r2SCAN meta-GGA run on Ti2Ta2NbC5 [R3m] finished: Bader partial charge averaged over Ti sites = 1.80 e, Bader partial charge averaged over Ta sites = 2.02 e, Bader partial charge averaged over Nb sites = 1.86 e, Bader partial charge averaged over C sites = -1.90 e
r2SCAN meta-GGA run on Hf3ZnN [Cmcm] finished: Bader partial charge averaged over Hf sites = 1.23 e, Bader partial charge averaged over Zn sites = -1.66 e, Bader partial charge averaged over N sites = -2.02 e
r2SCAN meta-GGA run on hexagonal Ce5AgSn3 [P63/mcm] finished: density of states at the Fermi level with spin-orbit coupling = 0.77 per eV per atom
r2SCAN meta-GGA run on orthorhombic Ba2AgAu2 [Immm] finished: spectral width of the indefinite-permittivity range = 0.00 eV, mean interband ε″ (800–2500 nm) = 23
r2SCAN meta-GGA run on orthorhombic Ca2InSi [Amm2] finished: imaginary dielectric function ε2 (interband only) at 3 eV = 13, imaginary dielectric function ε2 (interband only) at 5 eV = 6.2
r2SCAN meta-GGA run on rhombohedral Pt4CuZnAl2 [R-3m] finished: density of states at the Fermi level = 0.41 per eV per atom
r2SCAN meta-GGA run on trigonal Na2Pb2Ge2O7 [P-3] finished: EFG tensor eigenvalue Vzz for Ge = 10.8 ×10²¹ V/m², asymmetry parameter of the electric field gradient at Ge = 0.00, Ge NQCC (absolute value) = 51.2 MHz, highest nuclear quadrupole resonance frequency of germanium = 8.54 MHz
r2SCAN+U run on orthorhombic Rb2BaPuO5 [Immm] finished: enthalpy of formation = -2.53 eV atom⁻¹
r2SCAN meta-GGA run on trigonal Li2CeCoH8 [P-3m1] finished: Co NQCC (absolute value) = 21.7 MHz, highest nuclear quadrupole resonance frequency of cobalt = 4.65 MHz
r2SCAN meta-GGA run on LiRh2Ge [Fm-3m] finished: intensity reflection coefficient at 450 nm = 53 %, intensity reflection coefficient at 550 nm = 48 %, intensity reflection coefficient at 633 nm = 50 %, intensity reflection coefficient at 650 nm = 50 %
HSE06 hybrid DFT run on trigonal TiP2O6F2 [P-3] finished: theoretical lowest direct bandgap = 5.04 eV, theoretical band gap with SOC = 4.98 eV
r2SCAN+rVV10 run on tetragonal Sb3O2S3 [I4/mmm] finished: density of states at the Fermi level with spin-orbit coupling = 0.018 per eV per atom
r2SCAN meta-GGA run on cubic yttrium hydride oxide [F-43m] finished: atomic volume = 12.2 Å^3/atom
r2SCAN meta-GGA run on monoclinic ScPdP [P21/m] finished: atomic volume = 15.8 Å^3/atom
r2SCAN meta-GGA run on orthorhombic SrAg2Al5 [Immm] finished: mean interband ε″ (800–2500 nm) = 24
r2SCAN meta-GGA run on tetragonal Ti4Mo [I4/m] finished: Mo NQCC (absolute value) = 1.70 MHz, highest nuclear quadrupole resonance frequency of molybdenum = 0.491 MHz
r2SCAN+rVV10 run on orthorhombic C15H13Cl4N3Zn [Imm2] finished: enthalpy of formation = -0.23 eV atom⁻¹
r2SCAN meta-GGA run on orthorhombic LaAuZn2 [Amm2] finished: density of states at the Fermi level = 0.52 per eV per atom
r2SCAN meta-GGA run on V2Rh3In [P4/mmm] finished: average Bader volume of V = 9.7 Å3, average Bader volume of Rh = 17.6 Å3, average Bader volume of In = 15.4 Å3
r2SCAN shifted to the HSE06 gap run on triclinic KNiPaS4 [P-1] finished: 589 nm index of refraction with vibration direction nearly normal to (001) = 2.52, n (λ = 589 nm, E at 31° to b) = 3.19, refractive index at 589 nm in a direction 22° from the a axis = 3.33
r2SCAN meta-GGA run on Mg3In11 [Immm] finished: intraband plasma frequency = 6.06 eV, root mean square (RMS) electron velocity on the Fermi surface = 9.55 ×10⁵ m/s, resistivity–mean free path product (ρλ) = 13.7 ×10⁻¹⁶ Ω m², ħω_p,min = 4.90 eV, plasma frequency along the direction where it is highest = 6.63 eV, resistivity–mean free path product along the best axis = 11.8 ×10⁻¹⁶ Ω m²
r2SCAN+rVV10 run on rhombohedral Hf2AsSe2 [R-3m] finished: wavelength of the dip in R(λ) = 570 nm, reflectance at the local minimum of the reflection spectrum = 19 %
r2SCAN meta-GGA run on orthorhombic La6Zn5Si [Cmmm] finished: ρλ along the worst axis = 31.7 ×10⁻¹⁶ Ω m²
r2SCAN meta-GGA run on orthorhombic tin dioxide (SnO2) [Pnma] finished: tin 5s occupation number per atom = 0.7, occupied Sn 5s band center relative to the valence band maximum = -6.29 eV, tin 5p occupation number per atom = 0.9, occupied Sn 5p band center relative to the valence band maximum = -3.56 eV, oxygen 2p occupation number per atom = 5.0, occupied O 2p band center relative to the valence band maximum = -2.21 eV
r2SCAN meta-GGA run on monoclinic rubidium carbodiimide (Rb2CN2) [C2/m] finished: CBM effective mass = 0.61 m_0
r2SCAN meta-GGA run on Ni6SnSb [P4/mmm] finished: color coordinate L* = 82, redness (a*) = 1, b* coordinate in CIELAB colour space = 11, CIE 1976 a,b chroma = 12
r2SCAN meta-GGA run on monoclinic ordered Ta0.5Nb0.5W0.5Mo1.5 [P21/m] finished: smallest molybdenum–molybdenum separation d_min = 2.70 Å, smallest tungsten–tungsten separation d_min = 2.72 Å, Nb–Mo nearest-neighbor distance = 2.77 Å, Ta–Mo nearest-neighbor distance = 2.77 Å
r2SCAN+rVV10 run on orthorhombic K3Pt2S4 [Cmcm] finished: Pt spin moment magnitude (with SOC) = 0.18 Bohr magnetons, net spin moment μS from a spin-orbit calculation = 0.93 μB per formula unit
r2SCAN+SOC run on NiCu [Pnma] finished: orbital magnetic moment of nickel with spins along the a axis = 0.047 Bohr magnetons, Ni orbital moment for magnetization along the b axis = 0.048 Bohr magnetons
r2SCAN+rVV10 run on La2NiSb [Pnma] finished: shear elastic modulus = 30.7 GPa, elastic modulus = 78.3 GPa, Poisson's ratio (μ) = 0.28, crystallographic density Dx = 6.90 g/cm^3, bulk modulus (K) = 57.6 GPa, universal anisotropic index = 0.19
r2SCAN meta-GGA run on orthorhombic Ag2V3TeS6 [Amm2] finished: Fermi-level DOS projected onto Ag 4d orbitals (per eV per Ag atom) = 0.031, Fermi-level DOS projected onto V 3d orbitals (per eV per V atom) = 1.09, Fermi-level DOS projected onto Te 5s orbitals (per eV per Te atom) = 0.033, Fermi-level DOS projected onto Te 5p orbitals (per eV per Te atom) = 0.17, Fermi-level DOS projected onto S 3p orbitals (per eV per S atom) = 0.085
r2SCAN+rVV10 run on C22H36N6NiO2S4 [P-1] finished: average Bader volume of N = 13.6 Å3, average Bader volume of H = 6.3 Å3, average Bader volume of Ni = 13.3 Å3, average Bader volume of C = 8.5 Å3, average Bader volume of O = 17.6 Å3, average Bader volume of S = 27.1 Å3